DFT results

Calculations on DyAuGe in P6₃mc, #186 with r2SCAN (remark: 4f levels left out) yield a theoretical bandgap energy of 0.00 eV.
With PBE, we obtain for LuB₂C in Pbam, #55 a magnetization M of 0.00 μ_B/atom.
With r²SCAN+U, we obtain for La₂NiCrO₆ in P2₁/c, #14 a ΔHf of -2.86 eV per atom.
Calculations on LiNi₂BeSi₂ in P3̄m1, #164 with r2SCAN yield a ρ_calc of 5.02 g/cm^3, an E_compound − E_competing phases of 107 meV atom⁻¹, a cohesive energy (E_coh) of 4.34 eV per atom and a total density of states (TDOS) at EF of 0.20 per eV per atom.
With r²SCAN+U, we obtain for Cs₃Co₂O₅ in Pm, #6 an atomic volume of 20.6 Å³ per atom.
With diffusion Monte Carlo on cohesion (with LDA's fixed nodes), we obtain for wurtzite AlN in P63mc a diffusion Monte Carlo cohesive energy of 5.81 eV per atom. Experimentally, AlN (P63mc) has a cohesive energy of 1113 kJ/mol, or 5.768 eV per atom (heats of formation).
Calculations on Ni₃Be₂Ga in P4/mmm, #123 with r2SCAN yield a ρ_calc of 7.48 g/cm^3, an E_compound − E_competing phases of 32 meV atom⁻¹, a cohesive energy (E_coh) of 4.48 eV per atom and a total density of states (TDOS) at EF of 0.40 per eV per atom.
Calculations on Au₇B in R3̄, #148 (no spin) with r2SCAN yield a ΔHf of 0.20 eV per atom.
With r²SCAN+U, we obtain for Na₂LiNi₃O₈ in R3̄m, #166 a ρ_calc of 4.02 g/cm^3, an E_compound − E_competing phases of 85 meV atom⁻¹ and a total density of states (TDOS) at EF of 0.32 per eV per atom.
With HSE06, we obtain for α-tellurium dioxide a magnetization M of 0.00 μ_B/atom.
Calculations on LiAl(SO₄)₂ (lithium aluminum sulfate) in Cm, #8 with r2SCAN yield a ΔHf of -2.00 eV per atom.
With r²SCAN+rVV10, we obtain for TlTiNbO₅ in P2₁/m, #11 a magnetization M of 0.00 μ_B/atom.